According to DFT-PBEsol, the B interstitial at the (112)[1-10] symmetric tilt GB of θ-CuAl2 (with 1.21 solute atoms per square nanometre) (remark: not checked against measurements; may include another fault beside the boundary; a lower structure may exist; the solute's site lies off the boundary plane; the functionals disagree on the sign) has a segregation energy relative to the equivalent site in bulk CuAl2 (negative if bound), most stable site of -0.04 eV.